Calculated properties

According to r²SCAN, TaZn3 [Pm-3m, no. 221] has an interband ε2 (3 eV) of 14 and an interband ε2 (5 eV) of 11.
At the r²SCAN level, Sr6Mg2In [Fmmm, no. 69] shows a site moments (In) of -0.06 μB.
At the r²SCAN level, Li2UN2 [P-3m1, no. 164] shows a computed band gap of 0.00 eV.
According to HSE06, KAg2AsO4 [I-42m] has a computed band gap of 1.80 eV.
At the r²SCAN level, Na4BiNp3S8 [R-3m, no. 166] shows a nearest neighbours (Np–S) of 2.82 Å, a nearest neighbours (Bi–S) of 2.84 Å and a nearest neighbours (Na–S) of 2.94 Å.
According to HSE06, C4H12N6NiS2 [P21/c] has a computed band gap of 3.63 eV.
At the r²SCAN level, Ni3Ir [Imm2, no. 44] shows a permittivity at 633 nm (ε1) of -17 and a permittivity at 633 nm (ε2) of 31.
According to r²SCAN+rVV10 shifted to the HSE06 gap, C20H40CoN4O12 [P-1] has a refractive index at long wavelengths of 1.59, an electronic permittivity of 2.53, a refractive index at 589 nm of 1.61, a birefringence at long wavelengths of 0.144, a birefringence at 589 nm of 0.161 and a Abbe number of 37.